First-principles data

compound, symmetry, case, method, remark, electron affinity [eV]
(112̄0) trigonal PdAs₂O₆ surface, "P3̄1m, no. 162", 4.9 Å film, r²SCAN, -, 5.7
monoclinic Hf₂PtS₃Se₃, "Cm, no. 8", "atomically thin sheet, 2 layers", MS1, doubtful, 4.7
(010) monoclinic Sr₂FeTaO₆ surface, "P2₁/c, no. 14", 8.4 Å film, r²SCAN, not the ground state, 4.4
(101) tetragonal Hg₂SiTe₄ surface, "I4̄2m, no. 121", 16.7 Å film, HSE, -, 4.0
(010) orthorhombic Sc₂Ga₃AlN₆ surface, "Cmmm, no. 65", 19.2 Å film, GGA-PBEsol, -, 3.4
monoclinic VMoNbS₆, "Cm, no. 8", "atomically thin sheet, 1 layer", r²SCAN-L, -, 5.8
trigonal Ge₂Bi₂S₅, "P3̄m1, no. 164", "atomically thin sheet, 2 layers", mTASK, -, 4.3
rhombohedral ScBiTe₃, "R3m, no. 160", "atomically thin sheet, 1 layer", rVV10, doubtful, 4.7
(112̄0) rhombohedral Hg₄ZnSe₂Te₃ surface, "R3m, no. 160", 4.4 Å film, GGA-PBEsol, -, 3.8
trigonal La₂GeI₂, "P3̄m1, no. 164", "atomically thin sheet, 3 layers", HISS, -, 4.5
(112̄0) rhombohedral InAl₃P₂As₂ surface, "R3m, no. 160", 10.0 Å film, vdW-DF3-opt1, -, 4.6
RhAsTe, -, "(001)-oriented slab, about 12 Å thick", HSE, -, 4.6
BaLaAgS3, P21/m, "(010) surface, 8.5 Å film", GGA-PBEsol, -, 2.8
monoclinic MnPtSe₄, "C2/m, no. 12", "atomically thin sheet, 1 layer", r²SCAN+rVV10, not the ground state, 5.2
Ba2Ca2SbBiS, I4mm, "(100) surface, 10.4 Å film", rev-vdW-DF2, -, 2.3
trigonal PbI₂, "P3m1, no. 156", "atomically thin sheet, 1 layer", MGGAC, -, 3.5
(110) chalcopyrite LiAlTe₂ surface, -, 6.7 Å film, TASK, -, 3.0
monoclinic Hf₂Sn₂PtSe₁₀, "Cm, no. 8", "atomically thin sheet, 1 layer", r²SCAN+rVV10, -, 4.9
(112̄0) rhombohedral MgHgZn₂S₄ surface, "R3m, no. 160", 7.8 Å film, LDA, -, 4.0
(100) orthorhombic Ba₂CdAsBi surface, "Cmc2₁, no. 36", 4.7 Å film, GGA-PBEsol, -, 1.8
trigonal HfTi₂Se₆, "P3̄1m, no. 162", "atomically thin sheet, 1 layer", r²SCAN+D3(BJ), -, 5.4
(010) monoclinic BaSI surface, "C2/m, no. 12", 12.7 Å film, SOGGA, -, 2.9
monoclinic Ga₂TeS, "C2/m, no. 12", "atomically thin sheet, 2 layers", PBEsol+D3(BJ), -, 4.2
Ca3SnSe4, P4/mmm, "(110) surface, 8.8 Å film", LDA, -, 3.2